{"formula": "Ti5Sb3", "sg": "P63/mcm", "xc": "r2SCAN, from the Fermi surface", "average Drude plasma frequency [eV]": 2.13}
{"formula": "Lu2PSe", "sg": "I41/amd", "xc": "r2SCAN+rVV10, from the Fermi surface", "average Drude plasma frequency [eV]": 4.83}
{"formula": "Ir2B3", "sg": "P63/mmc", "xc": "r2SCAN, from the Fermi surface", "average Drude plasma frequency [eV]": 4.70}
{"formula": "SnBi3Sb6", "sg": "R3m", "xc": "r2SCAN+rVV10, from the Fermi surface", "average Drude plasma frequency [eV]": 3.07}
{"formula": "Nd2Co3Al9", "sg": "Cmcm", "xc": "r2SCAN, from the Fermi surface", "average Drude plasma frequency [eV]": 2.61}
{"formula": "Cu5Te4", "sg": "P3m1", "xc": "r2SCAN, from the Fermi surface", "average Drude plasma frequency [eV]": 2.91}
{"formula": "Mg2PbN", "sg": "Cmcm", "xc": "r2SCAN, from the Fermi surface", "average Drude plasma frequency [eV]": 4.71}
{"formula": "WC-type MoP", "xc": "r2SCAN, from the Fermi surface", "average Drude plasma frequency [eV]": 5.51}